Simulation summary

* gaseous Al(OH)3, name: trihydroxoaluminium: ωB97X-D3(BJ) Hirshfeld charge on the Al atom 0.72 e, Hirshfeld charge on each hydroxo ligand -0.24 e
* GaAs (F-43m), interstitial Zn at the Ga core of the 90° Shockley partial, Burgers vector 1/6⟨112⟩, line along ⟨110⟩, glide plane (111), core structure: glide set, with the double-period reconstruction, one defect per 16.0 Å of line: r2SCAN (remark: this method missed its lab check in Si; includes the potential of a charged line, which depends on the cell) binding energy to the dislocation (positive if they attract, charge +2) 1.48 eV
* monoclinic hafnium oxide, C on the O site (CO), on the O site with 3 Hf neighbours at a mean 2.08 Å, net spin 1 μB at charge +1 and 0 μB at charge 0, in a metastable form at charge 0: HISS (remark: it has rearranged away from the named sites; one charge is never the lowest (negative U); such values missed their lab check) emission width at 0 K (electron capture at charge +1) 0.42 eV
* gaseous tris(methylcyclopentadienyl)yttrium (Y(MeCp)3), C atom (bonded to 3 C and Y; one of 3 alike), isolated molecule: r2SCAN on r2SCAN+rVV10 geometries Bader charge of C (ground state) -0.18 e, Bader charge of C (with the core hole, counting its charge) -1.25 e
* Fe(C2H3O2)(H2O)5⁺ (aq), octahedral, quintet, ligand bound by 1 carboxyl O; ligand, in any protonation state: acetate: B3LYP-D4/C-PCM with no outer waters bond length from Fe to the ligand's carboxyl O 2.043 Å, shortest bond length from Fe to water 2.178 Å, longest bond length from Fe to water 2.193 Å
* gas-phase EI fragmentation pathway C2F5CN + e⁻ → CF3CFCN + F⁺ + 2e⁻, parent molecule: pentafluoropropionitrile: B2GP-PLYP-D3(BJ)//ωB97X-D3(BJ) (remark: this method's mean absolute error is over its lab check's limit) thermochemical threshold energy at 0 K 21.86 eV
* step in which adsorbed CH3C(C)CCH2 and adsorbed O react to give adsorbed CH3C(C)CCH and adsorbed OH on Ru(0001): harmonic transition-state theory on r2SCAN+rVV10//rev-vdW-DF2 (remark: the same calculation in rev-vdW-DF2 missed its lab check on barriers) log10 of the forward rate constant in s⁻¹ (200 °C, per site at unit coverages) -1.7, log10 of the forward rate constant in s⁻¹ (300 °C, per site at unit coverages) 0.9, log10 of the forward rate constant in s⁻¹ (400 °C, per site at unit coverages) 2.8, log10 of the backward rate constant in s⁻¹ (300 °C, per site at unit coverages) 3.7
* amorphous SiO2 with 4.1 OH per nm², carrying the product of O-H* + Mo(PhEt)2 → O-Mo(PhEt)(PhEt·H)*, reaction Mo(PhEt)(PhEt·H)* + H2 → MoH(PhEt)(PhEt·H)* + H* (with that H on an atom that held the fragment), 1.45 nm² cell: HSE06-D3(BJ)//r2SCAN+rVV10 (remark: not checked against measurements; a product has no bond to the surface, and might desorb; a structure isn't fully relaxed; one patch of a glass that a learned potential made; other bonds change too; the precursor's own reaction is doubtful; the slab has a lower form) reaction energy (from the separated reactants to the adsorbed products) -0.29 eV
* the reaction CHNH2* → CHNH* + H* on Pt(111): r2SCAN+rVV10//rev-vdW-DF2 (remark: not checked against measurements) reaction energy (each species adsorbed separately) 0.15 eV
* LaPt (Cmcm): r2SCAN (remark: not checked against measurements) share of the Fermi surface area (open sheets) 98 %, share of the Fermi surface area (closed electron pockets) 2 %
* reaction Al(CH3)3Br* + TaBr4* → Al(CH3)2Br* + Ta(CH3)Br4* on the Al-terminated Al3Ta(110) surface: harmonic transition-state theory on RPBE//rev-vdW-DF2 (remark: only an estimate, as no saddle converged; further bonds break past the saddle) log10 of the forward rate constant in s⁻¹ (200 °C, per site at unit coverages) -9.1, log10 of the forward rate constant in s⁻¹ (300 °C, per site at unit coverages) -5.4, log10 of the forward rate constant in s⁻¹ (400 °C, per site at unit coverages) -2.8, log10 of the backward rate constant in s⁻¹ (300 °C, per site at unit coverages) 1.0
* a-InZnO (In:Zn = 2:1), Zn atom (neighbours O at 1.92, 1.99 and 2.07 Å; H at 1.61 Å; nearest metal Zn at 2.74 Å; 1.61 Å from the defect) at interstitial H (charge -1; as H on metal; nearest metals Zn at 1.6 Å, Zn at 1.7 Å, In at 3.0 Å, Zn at 3.3 Å and In at 3.4 Å): r2SCAN (remark: not checked against measurements; a learned potential made the glass; usually not the lowest form at this charge; without the cell's charged background, about 0.2 eV higher per unit of positive charge; with the core hole its sign may differ) initial-state Zn 1s binding-energy shift (relative to its element's mean in the defect-free film) 0.53 eV, initial-state Zn 1s binding-energy shift (relative to the same atom without the defect) 0.61 eV
* 180° domain wall on the (21-30) plane in wurtzite CuBr, an IDB* with a kink every 2½ cells, whose step moves those kinks, at +3% biaxial strain across the polar axis: r2SCAN+rVV10 (remark: not checked against measurements; small changes of the gap are unreliable) calculated band gap (of a single domain, on the supercell's k-mesh) 0.87 eV, calculated band gap (with the walls, on the supercell's k-mesh) 0.88 eV, valence band edge relative to a single domain's -0.04 eV, conduction band edge relative to a single domain's -0.03 eV
* monoclinic gallium oxide, W on the Ga site (WGa), charge +2, spin 1/2, on the Ga site with 6 O at a mean 2.00 Å, about Cs symmetry, nucleus: Ga with 4 O at 1.82 to 1.89 Å, 3.38 Å from the atom with the most spin, mean of 2 alike: DD-PBE0 on HSE06 geometries quadrupole coupling eQVzz/h of ⁶⁹Ga 25.3 MHz, net spin on the atom (in its Voronoi cell) 0.007 electrons
* Zr4Al3 (P6/mmm), Zr_Al-V_Al pair: r2SCAN + transition-state theory with r2SCAN vibrations (remark: this method missed its lab check on diffusion in compounds; a lower path may exist; uses lower magnetic states in which it wasn't relaxed) log10 of the defect's own diffusion coefficient in cm²/s at 300 °C (along c) -51.8
* a shorted capacitor of wurtzite Al0.67Sc0.33N (0001) between Pt(111) electrodes, 8 cation planes thick, ordered alloy with zigzag chains of the rarer cation, fcc Pt strained to fit the film, abrupt single-domain model, with Si in place of all the outermost cations at its top interface, polarized toward the top interface: r2SCAN+rVV10 (remark: not checked against measurements; an electrode reconstructed) out-of-plane zero-field polarization of the structure in the film's middle (counted from the layered hexagonal structure) 108.1 μC/cm², electric displacement field in the film's middle 110.2 μC/cm², out-of-plane strain in the film's middle (relative to the bulk at the same in-plane lattice) 0.0 %